Calculated properties

| Formula | System | Theory | Remark | Molybdenum-chlorine distance in the activated complex (bond being broken) [Å] | ν‡ (magnitude of the imaginary frequency, fixed slab) [cm-1] | net Bader charge on the adsorbate in the activated complex [e] | ZPE correction to the forward barrier [eV] |
|---|---|---|---|---|---|---|---|
| bond-breaking step MoOCl4* → MoOCl3* + chlorine adatom on molybdenum (110) with a preadsorbed C2H5 density of 3.6 nm⁻² | 1.12 nm² cell | rev-vdW-DF2 | the layer rearranges into a higher form than its reference, and a lower one may exist | 2.90 | 40 | -2.32 | -0.01 |